DFT results

- monoclinic ordered Ga0.25Al0.75As (space group Cm), (010) slab, 4.0 Å thick: HSE06@PBE electron affinity 3.41 eV
- β-N4Si3, (0001) slab, 7.3 Å thick: DFT-PBE electron affinity 3.88 eV [experimental value: N4Si3 (amorphous): electron affinity 2 eV]
- chalcopyrite CuGaS2, (110) slab, 11.3 Å thick: DFT-PBE electron affinity 3.94 eV
- α-BrNZr, 2D sheet, 1-layer slab: PBE+D3(BJ) electron affinity 4.56 eV